{"formula": "InScO₃", "sg": "P6₃/mmc", "case": "(101̄0) surface plane, film thickness 12.0 Å", "xc": "PBE", "average nearest-neighbor distance [Å]": 2.084, "slab thickness d between the centres of the outermost atoms [Å]": 10.88, "shortest interatomic distance d_min [Å]": 1.940}
{"formula": "MgZnO₂", "sg": "Pmn2₁", "case": "substitutional N impurity at the O site (next to 1 Mg and 3 Zn), doped with 25% nitrogen and biaxially strained by +1% in the (001) plane (tetragonal {100})", "xc": "WC", "remark": "doubtful: the moment doesn't fit the electron count, so bands are partly filled on this k-mesh", "total magnetic moment per cell [Bohr magnetons]": 0.632, "largest local spin magnetic moment μ_spin [Bohr magnetons]": 0.255}
{"formula": "CsRbPb2Cl3IBr2", "sg": "Pmm2", "xc": "PBE", "calculated band gap [eV]": 1.63}
{"formula": "Ta₂NbC₃", "sg": "Fmmm", "xc": "PBE", "a-axis length [Å]": 4.477, "unit-cell edge length b [Å]": 4.478, "lattice parameter c [Å]": 13.43, "ρ_calc [g/cm3]": 12.11, "average nearest-neighbor distance [Å]": 2.223, "average nearest-neighbor distance around Nb (CN = 6) [Å]": 2.245}
{"formula": "CoCuAl₂", "sg": "P4/mmm", "case": "(110) surface plane, film thickness 4.0 Å", "xc": "PBEsol", "γ_surf [J/m^2]": 1.84}
{"formula": "TiAl", "sg": "Pmmm", "xc": "PBE", "calculated band gap [eV]": 0.00, "observed": "TiAl (phase not stated): band gap 0 eV (metallic, no gap)"}
{"formula": "HfZrSe₂Te₂", "sg": "P2/m", "xc": "PBE+D3(BJ)", "near-Fermi-level density of states (DOS, window half-width ≈ 0.2 eV) [states/eV per atom]": 0.212}
{"formula": "Zn4Te3Se", "sg": "P-43m", "xc": "LDA", "remark": "doubtful: it includes the strain energy of another functional's geometry", "mixing energy relative to ZnTe and ZnSe in the F4̄3m structure [meV per atom]": 17.14}
{"formula": "SnSi₆Ge₇", "sg": "R3", "xc": "HSEsol", "calculated largest energy gap near the Fermi level [eV]": 1.102, "calculated gap between the highest occupied and lowest unoccupied levels [eV]": 1.102}
{"formula": "HfCoNiSi₂", "sg": "C2/m", "case": "(010) surface plane, film thickness 7.4 Å", "xc": "PBEsol", "electron work function [eV]": 4.71}
{"formula": "ZnGeHf₂O₆", "sg": "R3", "xc": "PBE", "remark": "doubtful: it includes the strain energy of another functional's geometry", "formation enthalpy [eV atom⁻¹]": -2.42}
{"formula": "Ba₄Zr₂SnPbO₁₂", "sg": "I4/mmm", "xc": "PBEsol", "me* [m₀]": 0.27}
{"formula": "hexagonal MoP", "case": "(112̄0) surface plane, film thickness 6.5 Å", "xc": "LDA", "near-Fermi-level density of states (DOS, window half-width ≈ 0.2 eV) [states/eV per atom]": 0.777}
{"formula": "In₂AlAs₃", "sg": "I4̄m2", "case": "(100) surface plane, film thickness 8.5 Å", "xc": "PBEsol", "E_vac − E_CBM [eV]": 4.07}
{"formula": "Ti₂AgCu", "sg": "P4mm", "xc": "PBE", "near-Fermi-level density of states (DOS, window half-width ≈ 0.2 eV) [states/eV per atom]": 0.583, "mean carrier speed at the Fermi energy [10⁵ m/s]": 3.728}
{"formula": "hexagonal MnTe", "case": "(112̄0) surface plane, film thickness 8.4 Å", "xc": "PBE", "remark": "not the ground state", "near-Fermi-level density of states (DOS, window half-width ≈ 0.4 eV) [states/eV per atom]": 0.770, "spin polarization near the Fermi level [%]": 5.63, "largest local spin magnetic moment μ_spin [Bohr magnetons]": 3.929}
{"formula": "Na₂ClBr", "sg": "R3̄m", "case": "(112̄0) surface plane, film thickness 15.9 Å", "xc": "PBE", "calculated smallest direct gap [eV]": 4.131}
{"formula": "Sn₃Se₂S₄", "sg": "P1̄", "case": "atomically thin sheet, 1-layer slab", "xc": "PBEsol+D3", "E_vac − E_CBM [eV]": 5.22}
{"formula": "InAlB₂P₄", "sg": "R3m", "case": "neutral missing P atom (next to 1 Al and 3 B), 32-atom simulation cell", "xc": "r2SCAN", "average outward movement of the atoms coordinating the defect site [Å]": 0.585, "largest host-atom relaxation distance [Å]": 0.933}
{"formula": "Ga4NAs2Sb", "sg": "Pmm2", "case": "Pb substituting for Ga (next to 2 N), 1 in 16", "xc": "PET-MAD-S 1.6 (machine-learned potential)", "substitution energy E_sub [eV]": -0.03}
{"formula": "Hf₂CN", "sg": "R3̄m", "case": "(112̄0) surface plane, film thickness 9.7 Å", "xc": "PBE", "remark": "doubtful: it includes the strain energy of another functional's geometry", "γ_surf [J/m^2]": 3.35}
{"formula": "SrIrP", "sg": "P2₁3", "case": "neutral missing Ir atom, 24-atom simulation cell", "xc": "vdW-DF", "near-Fermi-level density of states (DOS, window half-width ≈ 0.4 eV) [states/eV per atom]": 0.308}
{"formula": "ScGaAl₂O₆", "sg": "Cm", "case": "neutral missing Al atom (site 2 of 2), 30-atom simulation cell, with respect to the elemental phases", "xc": "MACE-MPA-0+D3(BJ) (machine-learned potential)", "formation energy [eV]": 12.60}
{"formula": "Pb₂Si₂Ge₃C", "sg": "Fmm2", "xc": "PBEsol", "cell volume per atom [Å^3/atom]": 22.4}
{"formula": "MgZn", "sg": "Pmmn", "case": "(100) surface plane, film thickness 9.3 Å", "xc": "PBE", "remark": "doubtful", "near-Fermi-level density of states (DOS, window half-width ≈ 0.2 eV) [states/eV per atom]": 0.324}
{"formula": "Bi₂Te₃", "sg": "R3̄m", "case": "atomically thin sheet, 3-layer stack", "xc": "r2SCAN+D3(BJ)", "ionization energy [eV]": 5.03, "observed": "Bi2Te3 (R-3m): ionisation energy 5.3 eV (photoemission threshold)"}
{"formula": "InGaPAs", "sg": "R3m", "case": "(112̄0) surface plane, film thickness 8.1 Å", "xc": "LDA", "average nearest-neighbor distance [Å]": 2.408, "slab thickness d between the centres of the outermost atoms [Å]": 7.030, "shortest interatomic distance d_min [Å]": 2.331}
{"formula": "Zn₂SSe", "sg": "Pmc2₁", "case": "(010) surface plane, film thickness 20.5 Å", "xc": "PBE", "ionization energy [eV]": 5.71}
{"formula": "GaAl₂As₃", "sg": "P3m1", "case": "(112̄0) surface plane, film thickness 4.0 Å", "xc": "HSE06@PBE", "calculated smallest direct gap [eV]": 2.602}
{"formula": "ZrSiC2", "sg": "R3m", "xc": "PET-OMAD-S (machine-learned potential)", "remark": "doubtful: the cell is unstable against strain in DFT", "Hill shear modulus [GPa]": 54.58, "Hill-averaged Young's modulus [GPa]": 147.0, "stiffness matrix element C11 [GPa]": 271.7, "stiffness matrix element C12 [GPa]": 86.58, "stiffness matrix element C13 [GPa]": 102.2, "stiffness matrix element C33 [GPa]": 322.1}
{"formula": "CsSnIBr₂ perovskite", "sg": "P4/mmm", "xc": "HSEsol", "calculated band gap [eV]": 0.81, "observed": "CsSnIBr2 (phase not stated): optical gap 1.65 eV (Tauc plot)"}
{"formula": "TiSnS₂Te₂", "case": "atomically thin sheet", "xc": "PBE", "a-axis length [Å]": 3.665, "unit-cell edge length b [Å]": 6.847, "average nearest-neighbor distance [Å]": 2.579, "distance between the outermost atomic planes [Å]": 3.285, "average nearest-neighbor distance around Te (CN = 3) [Å]": 2.975}